r2SCAN, with a whole hole gives HfSBr in Pmmn a σ_abs at the first S K-edge XAS peak (FCH) of 0.150 Mb, a full-core-hole first-peak position in S 1s XAS of 2473.92 eV, a S K-edge energy at the first inflection point (full core hole) of 2470.6 eV and a position of the sulfur K-edge absorption maximum in the full core-hole (FCH) approximation of 2473.9 eV.

r2SCAN, with a whole hole predicts that Th2Se2S in R-3m, No. 166 has a σ_abs at the first S K-edge XAS peak (FCH) of 0.217 Mb, a full-core-hole first-peak position in S 1s XAS of 2474.06 eV, a S K-edge energy at the first inflection point (full core hole) of 2470.9 eV and a position of the sulfur K-edge absorption maximum in the full core-hole (FCH) approximation of 2474.1 eV.